DFT results

Task: estimate the PET-MAD-S 1.6 (machine-learned potential) result for orthorhombic Na9SbP2 (Immm, No. 71).
Answer: VRH shear modulus G 15.82 GPa, Young's modulus E in the Hill approximation 39.25 GPa, frequency of the highest optical mode at Γ in the computed cell 245.4 cm⁻¹, ν_H 0.240, polycrystalline longitudinal sound velocity 4.380 km/s and S-wave velocity of the polycrystalline material 2.560 km/s

Task: estimate the r2SCAN result for Al substituting for Ge (site 1 of 12) in Ge6Si (P1) (1 in 24).
Answer: computed largest E_g near the Fermi energy 0.404 eV and computed energy of the lowest unoccupied state relative to the highest occupied state 0.000 eV